With PBE, we obtain for fluorite calcium difluoride a lowest zone-center optical phonon frequency (negative if imaginary) of 243.8 cm⁻¹.
With PBEsol, we obtain for hexagonal lanthanum sesquioxide a unit-cell parameter a of 3.905 angstrom, a lattice parameter c of 6.036 angstrom, a volumetric mass density of 6.789 g/cc and a ⟨dNN⟩ of 2.418 angstrom. Experiment gives it a = 3.93, c = 6.12 Å (hexagonal La2O3 type, X-ray diffraction) and a density of 6.51 g/cm³ (approximate).